First-principles data

DFT (r2SCAN) predicts that AsHfTi in Pnma has a states at Fermi level with spin-orbit coupling of 0.62 per eV per atom.
DFT (r2SCAN) gives GePd₈Sb₂ in Immm a states at Fermi level with spin-orbit coupling of 0.32 per eV per atom.
DFT (r2SCAN) gives CoIn₃Sn₂Y₃ in P6̄2m a states at Fermi level with spin-orbit coupling of 0.26 per eV per atom.
DFT (r2SCAN) predicts that Ca3Au4Ge4 in Immm has a states at Fermi level with spin-orbit coupling of 0.41 per eV per atom.
DFT (r2SCAN) gives AuMnNiPd in I4̄m2 a states at Fermi level with spin-orbit coupling of 0.99 per eV per atom.
DFT (r2SCAN) predicts that Ba₂Pt₆SiZn in R3̄m has a states at Fermi level with spin-orbit coupling of 0.18 per eV per atom.
DFT (r2SCAN) gives Ni3Sb2Se2 in C2/m a states at Fermi level with spin-orbit coupling of 0.33 per eV per atom.
r2SCAN+rVV10 gives Sr2Sn2As2P in C2/m a states at Fermi level with spin-orbit coupling of 0.20 per eV per atom.
DFT (r2SCAN) gives Co₄TaTi₃ in R3̄m a states at Fermi level with spin-orbit coupling of 0.70 per eV per atom and a cohesive energy with spin-orbit coupling of 5.34 eV/atom.
DFT (r2SCAN) gives AcAl₃Zn in I4mm a states at Fermi level with spin-orbit coupling of 0.25 per eV per atom.
DFT (r2SCAN) gives Pt₂Si₃ in Pnma a states at Fermi level with spin-orbit coupling of 0.20 per eV per atom and a cohesive energy with spin-orbit coupling of 5.37 eV/atom.
DFT (r2SCAN) gives HfMg₄Sc₅ in P4/mmm a states at Fermi level with spin-orbit coupling of 0.83 per eV per atom and a cohesive energy with spin-orbit coupling of 3.31 eV/atom.